Simulation summary

| Compound | Space group | System | Method | Remark | Result |
|---|---|---|---|---|---|
| tetragonal SrTiO3 | I4/mcm, #140 | Cr-on-Ti substitution, spin-polarized, total moment 2 μB at charge state 0 and 3 μB at charge state -1 | DD-r2SCAN | depends on the cell's size; may include a distortion of the host itself; such values missed their lab check | vertical luminescence energy for conduction-band electron capture, initial defect charge 0 1.19 eV; vertical electron photoionization energy of the defect in charge state -1 3.44 eV; photon energy of vertical emission on hole capture at charge -1, if radiative 0.31 eV; vertical valence-band-to-defect transition energy, initial charge 0 2.56 eV |
| monoclinic HfO2 | P21/c, #14 | pair made of interstitial Li and a Sr-on-Hf substitution, spin magnetic moments of 1 and 0 μB in charge states 0 and -1, respectively, metastable in charge state -1 | HSE | one charge is never the lowest (negative U); such energies were too low in their lab check | vertical luminescence energy for conduction-band electron capture, initial defect charge 0 3.08 eV |